DFT results

compound	space group	functional	result
palladium selenide (Pd4Se)	P-421c, tetragonal	r²SCAN	unscreened plasma frequency 2.60 eV; rms Fermi velocity ⟨v_F²⟩^(1/2) 3.05 ×10⁵ m/s; ρ·λ 23.4 ×10⁻¹⁶ Ω m²; minimum unscreened plasma frequency 2.29 eV; ω_p,max 2.75 eV; ρλ along the most favorable axis 20.6 ×10⁻¹⁶ Ω m²
intermetallic LaMg2Ag3	P4/mmm, tetragonal	r²SCAN	unscreened plasma frequency 5.65 eV; rms Fermi velocity ⟨v_F²⟩^(1/2) 7.12 ×10⁵ m/s; ρ·λ 12.0 ×10⁻¹⁶ Ω m²; minimum unscreened plasma frequency 4.43 eV; ω_p,max 6.17 eV; ρλ along the most favorable axis 10.3 ×10⁻¹⁶ Ω m²
titanium palladium nitride (Ti6PdN)	P-1, triclinic	r²SCAN	unscreened plasma frequency 2.31 eV; rms Fermi velocity ⟨v_F²⟩^(1/2) 1.93 ×10⁵ m/s; ρ·λ 19.3 ×10⁻¹⁶ Ω m²; minimum unscreened plasma frequency 1.92 eV; ω_p,max 2.62 eV; ρλ along the most favorable axis 15.2 ×10⁻¹⁶ Ω m²
magnesium gold gallium germanide (Mg3AuGa3Ge2)	P-62m, hexagonal	r²SCAN	unscreened plasma frequency 4.70 eV; rms Fermi velocity ⟨v_F²⟩^(1/2) 8.00 ×10⁵ m/s; ρ·λ 19.2 ×10⁻¹⁶ Ω m²; minimum unscreened plasma frequency 4.59 eV; ω_p,max 4.92 eV; ρλ along the most favorable axis 17.8 ×10⁻¹⁶ Ω m²
lanthanum rhodium oxide (La6Rh2O)	P21/c, monoclinic	r²SCAN	unscreened plasma frequency 1.64 eV; rms Fermi velocity ⟨v_F²⟩^(1/2) 1.86 ×10⁵ m/s; ρ·λ 36.8 ×10⁻¹⁶ Ω m²; minimum unscreened plasma frequency 1.44 eV; ω_p,max 1.75 eV; ρλ along the most favorable axis 32.5 ×10⁻¹⁶ Ω m²
intermetallic Ca2NiRh	R3m, rhombohedral	r2SCAN+rVV10	unscreened plasma frequency 3.11 eV; rms Fermi velocity ⟨v_F²⟩^(1/2) 3.23 ×10⁵ m/s; ρ·λ 20.7 ×10⁻¹⁶ Ω m²; minimum unscreened plasma frequency 2.92 eV; ω_p,max 3.20 eV; ρλ along the most favorable axis 17.3 ×10⁻¹⁶ Ω m²
titanium germanide (Ti3Ge)	Pm-3m, cubic	r²SCAN	unscreened plasma frequency 3.52 eV; rms Fermi velocity ⟨v_F²⟩^(1/2) 3.14 ×10⁵ m/s; ρ·λ 12.9 ×10⁻¹⁶ Ω m²
TmRuSi	Pnma	r²SCAN	unscreened plasma frequency 3.13 eV; rms Fermi velocity ⟨v_F²⟩^(1/2) 2.98 ×10⁵ m/s; ρ·λ 16.1 ×10⁻¹⁶ Ω m²; minimum unscreened plasma frequency 2.18 eV; ω_p,max 3.92 eV; ρλ along the most favorable axis 11.2 ×10⁻¹⁶ Ω m²